Calculated properties

At the rev-vdW-DF2//r²SCAN+rVV10 level, the etch step *OH + *OH → *O + H2O(g) (H2O forming from OH and a neighbouring OH; once the site has reacted with 2 HCl) on clean monoclinic ZrO2(-111) surface (cell area 1.33 nm²) (remark: not checked against measurements; a better way to the gas may need less) shows a desorption energy (E_des) of the gas-phase product of 1.84 eV.
At the RPBE//r²SCAN+rVV10 level, the etch step (*O)3SiF + HF(g) + NH3(g) → (*O)2SiF2 + *OH + NH3(g) (HF breaking the Si-O back bond, with NH3 as the proton's relay) on α-quartz SiO2(10-10) surface with 7.6 vicinal Si-OH groups per nm² (in-plane cell area of 1.31 nm²) (remark: not checked against measurements; a better way to the gas may need less; the reference surface relaxed to a lower form) shows a desorption energy of the gas-phase product of 0.01 eV.
At the HSE06-D3(BJ)//r²SCAN+rVV10 level, the etch step (*N)2SiF2 + HF(g) + H2O(g) → (*N)SiF3 + *NH + H2O(g) (HF breaking the Si-N back bond, with H2O as the proton's relay; once the site has reacted with 1 HF; the site also has a dative bond to *NH2) on β-Si3N4(0001) with 6.0 × 10¹⁴ OH/cm² and 6.0 × 10¹⁴ NH/cm² (in-plane cell area of 1.50 nm²) (remark: not checked against measurements; a better way to the gas may need less; the surface is metastable, as it has a lower form) shows a desorption energy of the gas-phase product of 0.46 eV.
According to HSE06-D3(BJ)//r²SCAN+rVV10, the etch step *Al + *NH2 + HCl(g) → *Al-Cl + NH3(g) (HCl turning NH2 into NH3; once the site has reacted with 1 HCl) on AlN(10-10) with all outermost Al and N atoms singly capped by F and H respectively (in-plane cell area of 0.93 nm²) (remark: not checked against measurements; includes a rearrangement after desorption; includes the relief of any strain from the step before) has a desorption energy of the gas-phase product of -0.20 eV.